First-principles data

r2SCAN+D3(BJ)-ATM gives In8PAs6Sb [Fmm2] a calculated gap between filled and empty levels of 0.111 eV.
rev-vdW-DF2 gives the neutral point defect V_Ga in Ba4Ag2Ga intermetallic [R-3m] (28-atom supercell, referenced to the pure elements) (remark: doubtful: it includes the strain energy of another functional's geometry) a formation energy of 0.90 eV.
GAM predicts that the point defect Cr_V in Sc2VNi9 intermetallic [P4/mmm] (1 out of 4) (remark: doubtful: it includes the strain energy of another functional's geometry) has a substitution energy of 1.29 eV.
optB88-vdW gives the neutral point defect Al_Co in TaCoAl2 intermetallic [P4/mmm] (supercell size: 32 atoms) a density of states within about 0.4 eV of the Fermi level of 0.443 states/eV per atom, a spin polarisation near the Fermi level of 0.95 %, a net spin moment of the cell of 0.644 μB and a largest spin moment on one atom of 0.157 μB.
GGA-PBEsol gives the thallium bromide TlBr [P63/mmc] a formation energy of -0.87 eV per atom. In experiments on TlBr (Pm-3m), the formation enthalpy is -41.4 kcal/mol (single crystal, 298 K).
AM05 predicts that Li3NaPo4Se4S4 [C222] (remark: doubtful: it includes the strain energy of another functional's geometry) has a formation energy of -0.51 eV per atom.
HSE gives a (001)-oriented surface of MoAl intermetallic [Fd-3m] (7.7 Å thick layer) a work function of 4.04 eV.
GGA-PBEsol predicts that the (10-10) surface of PtAl4Si [R-3m] (6.1 Å film) has a density of states within about 0.2 eV of the Fermi level of 0.344 states/eV per atom.